Simulation summary

- LuNi5 [P6/mmm], (10-10) slab: r²SCAN (remark: on the LuNi side of (10−10), O nearest to Lu, H to Ni) Ea(H2O* dissociation, r2SCAN) 0.11 eV, transition-state (TS) energy for H2O splitting at the r2SCAN level -0.776 eV
- AsSc3Te3 [P2_1/m], (001) slab: r²SCAN (remark: on (001), O next to Sc, H to Sc and Te) Ea(H2O* dissociation, r2SCAN) 1.02 eV, ΔE‡_diss from H2O(g) (r²SCAN) 0.13 eV, r²SCAN co-adsorption energy of adjacent H2O fragments -0.06 eV, transition-state (TS) energy for H2O splitting at the r2SCAN level 0.134 eV
- Hf2NbIn [Cmcm], (110) surface: r²SCAN (remark: on (110), next to Hf) Ea(H2O* dissociation, r2SCAN) 0.28 eV, transition-state (TS) energy for H2O splitting at the r2SCAN level -0.744 eV
- CGaZr3 [Cmcm], (011) slab: r²SCAN (remark: on (011), next to Zr) Ea(H2O* dissociation, r2SCAN) 0.31 eV, transition-state (TS) energy for H2O splitting at the r2SCAN level -0.98 eV, r²SCAN co-adsorption energy of adjacent H2O fragments -3.85 eV
- La3Mn4Sn4 [Immm], (011) slab: r²SCAN (remark: on (011), O next to La, H to La and Sn) Ea(H2O* dissociation, r2SCAN) 0.48 eV, transition-state (TS) energy for H2O splitting at the r2SCAN level -0.414 eV
- Pd5Si2 [C2/c], (111) slab: r²SCAN (remark: on (111), O next to Si, H to Pd) Ea(H2O* dissociation, r2SCAN) 0.98 eV, ΔE‡_diss from H2O(g) (r²SCAN) 0.44 eV, r²SCAN co-adsorption energy of adjacent H2O fragments -0.79 eV, transition-state (TS) energy for H2O splitting at the r2SCAN level 0.444 eV
- Ta3In [Pm-3n], (211) surface: r²SCAN (remark: on (211), next to Ta) Ea(H2O* dissociation, r2SCAN) 0.35 eV, transition-state (TS) energy for H2O splitting at the r2SCAN level -0.807 eV, r²SCAN co-adsorption energy of adjacent H2O fragments -2.72 eV
- Sc6Zr2N [C2/c], (010) surface: r²SCAN (remark: on (010), nearest to Sc) Ea(H2O* dissociation, r2SCAN) 0.04 eV
- SeTa2 [C2/m], (001) slab: r²SCAN (remark: on (001), next to Ta) Ea(H2O* dissociation, r2SCAN) 0.92 eV, ΔE‡_diss from H2O(g) (r²SCAN) 0.22 eV, r²SCAN co-adsorption energy of adjacent H2O fragments -1.19 eV, transition-state (TS) energy for H2O splitting at the r2SCAN level 0.217 eV
- Li7Pb2 [P-3m1], (0001) slab: r²SCAN (remark: on (0001), O next to Li, H to Li and Pb) Ea(H2O* dissociation, r2SCAN) 0.53 eV, r²SCAN co-adsorption energy of adjacent H2O fragments -1.40 eV, transition-state (TS) energy for H2O splitting at the r2SCAN level -0.154 eV
- Laves phase Ni3SiTi2, (10-12) slab: r²SCAN (remark: on (10−12), nearest to Ni and Ti) Ea(H2O* dissociation, r2SCAN) 0.25 eV, r²SCAN co-adsorption energy of adjacent H2O fragments -2.59 eV, transition-state (TS) energy for H2O splitting at the r2SCAN level -0.772 eV
- Ni2Si2Zn [P-3m1], (11-20) slab: r²SCAN (remark: on (11−20), O next to Zn, H to Ni and Si) Ea(H2O* dissociation, r2SCAN) 0.83 eV, ΔE‡_diss from H2O(g) (r²SCAN) 0.34 eV, transition-state (TS) energy for H2O splitting at the r2SCAN level 0.339 eV
- TiNb2C2 [C2/c], (10-1) surface: r²SCAN (remark: on (10−1), O nearest to Nb and Ti, H to Ti) Ea(H2O* dissociation, r2SCAN) 0.04 eV, transition-state (TS) energy for H2O splitting at the r2SCAN level -0.969 eV
- Cu4Ge2Hf3 [P-62m], (11-21) slab: r²SCAN (remark: on the Cu side of (11−21), O next to Hf, H to Cu and Hf) Ea(H2O* dissociation, r2SCAN) 0.29 eV, r²SCAN co-adsorption energy of adjacent H2O fragments -2.89 eV, transition-state (TS) energy for H2O splitting at the r2SCAN level -0.906 eV
- FeTi4 [I4/m], (110) slab: r²SCAN (remark: on (110), next to Ti) Ea(H2O* dissociation, r2SCAN) 0.17 eV, r²SCAN co-adsorption energy of adjacent H2O fragments -2.84 eV, transition-state (TS) energy for H2O splitting at the r2SCAN level -0.749 eV
- AgGa2 [P4/mmm], (101) surface: r²SCAN (remark: on (101), O next to Ga, H to Ag and Ga) Ea(H2O* dissociation, r2SCAN) 1.21 eV, ΔE‡_diss from H2O(g) (r²SCAN) 1.00 eV, r²SCAN co-adsorption energy of adjacent H2O fragments 0.27 eV, transition-state (TS) energy for H2O splitting at the r2SCAN level 1.004 eV
- GeIr3 [I4/mcm], (101) slab: r²SCAN (remark: on (101), next to Ir) Ea(H2O* dissociation, r2SCAN) 0.79 eV, ΔE‡_diss from H2O(g) (r²SCAN) 0.24 eV, r²SCAN co-adsorption energy of adjacent H2O fragments -0.43 eV, transition-state (TS) energy for H2O splitting at the r2SCAN level 0.242 eV
- Be3Ni [I4/mmm], (112) slab: r²SCAN (remark: on (112), O next to Be, H to Ni) Ea(H2O* dissociation, r2SCAN) 0.60 eV, ΔE‡_diss from H2O(g) (r²SCAN) 0.05 eV, transition-state (TS) energy for H2O splitting at the r2SCAN level 0.048 eV
- Ni2Si3 [P6_3/mmc], (0001) slab: r²SCAN (remark: on (0001), O next to Si, H to Ni and Si) Ea(H2O* dissociation, r2SCAN) 0.32 eV, transition-state (TS) energy for H2O splitting at the r2SCAN level -0.041 eV
- In5Se [C2/m], (20-1) slab: r²SCAN (remark: on the In2Se side of (20−1), next to In) Ea(H2O* dissociation, r2SCAN) 1.23 eV, ΔE‡_diss from H2O(g) (r²SCAN) 0.89 eV, r²SCAN co-adsorption energy of adjacent H2O fragments 0.03 eV, transition-state (TS) energy for H2O splitting at the r2SCAN level 0.891 eV
- N4YZr4 [I4/m], (310) slab: r²SCAN (remark: on (310), O next to Y and Zr, H to N, Y and Zr) Ea(H2O* dissociation, r2SCAN) 0.16 eV, transition-state (TS) energy for H2O splitting at the r2SCAN level -0.51 eV
- HfTaC2 [R-3m], (10-14) surface: r²SCAN (remark: on (10−14), O next to Hf, H to C and Hf) Ea(H2O* dissociation, r2SCAN) 0.37 eV, transition-state (TS) energy for H2O splitting at the r2SCAN level -0.396 eV
- Mn2N2Ni [I4/mmm], (001) slab: r²SCAN (remark: on (001), next to Mn) Ea(H2O* dissociation, r2SCAN) 2.05 eV, ΔE‡_diss from H2O(g) (r²SCAN) 1.68 eV, r²SCAN co-adsorption energy of adjacent H2O fragments 1.10 eV, transition-state (TS) energy for H2O splitting at the r2SCAN level 1.677 eV
- FePd4 [I4/m], (121) surface: r²SCAN (remark: on (121), O next to Fe, H to Pd) Ea(H2O* dissociation, r2SCAN) 0.75 eV, ΔE‡_diss from H2O(g) (r²SCAN) 0.18 eV, transition-state (TS) energy for H2O splitting at the r2SCAN level 0.179 eV